DFT results

In2Ga6As3Sb5 (space group Fmm2) by r2SCAN → theoretical gap between filled and empty levels 0.110 eV
Zr₃Pt₄Si₄ (space group Immm) by SCAN+rVV10 → density of states within about 0.4 eV of the Fermi level 0.281 states/eV per atom
InGeTe3 (space group R-3) by MACE-MPA-0+D3(BJ) (machine-learned potential) → shear modulus (Hill average) 14.15 GPa, Young's modulus (Hill average) 36.53 GPa, elastic constant C11 64.11 GPa, elastic constant C12 31.91 GPa, elastic constant C13 14.79 GPa, elastic constant C33 33.03 GPa
ScPtNiSn(110) (space group F4̄3m), film thickness 6.8 Å by r2SCAN → mean distance to the nearest neighbour 2.663 Å, distance between the film's outermost nuclei 4.728 Å, shortest distance between two atoms 2.537 Å
wurtzite-stannite Ag₂HgSnSe₄, vanadium atom occupying a Sn lattice site, 1 of 4 replaced by r2SCAN → substitution energy -0.67 eV
NaTl₃Cu₄Te₂O₁₂ (space group C2/m), Ag atom occupying a Cu lattice site, 1 of 8 replaced by HSE06 (remark: not the ground state; doubtful: the cells may be in different spin or electronic states, so their differences needn't come from the stated change) → net spin moment of the cell 6 μB
MoSSe (space group Pmma), neutral vacant S site, 24 atoms/cell by r2SCAN+D3(BJ) → mean outward shift of the defect site's first shell of neighbours -0.025 Å, largest shift of a host atom 0.070 Å
ordered Cd₀.₃₇₅Zn₀.₆₂₅S₀.₇₅Te₀.₂₅ (space group P3m1), I atom occupying a S lattice site (site 2 of 6), 1 of 18 replaced by PBEsol → substitution energy 1.47 eV